W4NbSi10 (space group I4/mmm), As(Si) center (site 3 of 5), 5% As; DFT (PBEsol); N(E) within ~0.4 eV of E_F 0.203 states/eV per atom
Ni6PdFe (space group P-6m2), Mn(Ni) center (site 1 of 2), 1 in 18; r2SCAN+rVV10; N(E) within ~0.4 eV of E_F 0.925 states/eV per atom; spin polarisation in the vicinity of the Fermi level -67.14 %; total spin magnetic moment of the cell 26.27 μB; max. atomic spin moment m_s 3.673 μB
TiZrN (space group C2/m); r2SCAN meta-GGA; N(E) within ~0.2 eV of E_F 0.759 states/eV per atom
Hf2CuLaN4 (space group Cmcm); HSE06 hybrid DFT; E_f -1.38 eV atom⁻¹